Cs2ZnSnS4 (space group Fddd), (013) surface by r2SCAN+rVV10 → surface energy σ 0.25 J/m²
SrLaO4 (010) (space group Cm, No. 8) by r²SCAN → surface energy σ 0.75 J/m²